DFT results

According to r²SCAN on r²SCAN+rVV10 geometries, an O atom (in CH2O; bonded to C, and to Si of the surface; accepting an H bond from O) of reacted HCHO (turned into CH3O2 (with OH from the slab, on Si)) on α-quartz SiO2(0001) with 9.7 geminal silanols per nm² (coverage 0.70 per nm²) (remark: other products may be lower) has a Bader atomic charge q(O) in the electronic ground state of -1.39 e, a Bader charge of O with the core hole (hole charge included) of -0.79 e and a ΔN_Bader of the adsorbate (core-hole state minus ground state, overestimates charge transfer) of 0.29.